TaHf8 (space group I4/mmm) | r²SCAN | ρ: 13.61 g/cm^3 | average distance from each atom to its closest neighbor: 3.107 Å | length of lattice vector a: 9.413 Å | unit-cell edge length c: 4.431 Å | mean distance between the hafnium site and the 14 closest atoms: 3.320 Å
Cu2NiCo3 (space group Amm2) | r²SCAN | calculated band gap: 0.0 eV
TiPt4Cu (space group F-43m) | GGA-PBEsol | E_form: -0.2 eV atom⁻¹
CSe2 (space group P6_3/mmc) | HSE | near-Fermi-level density of states (DOS, window half-width ≈ 0.2 eV): 0.505 states/eV per atom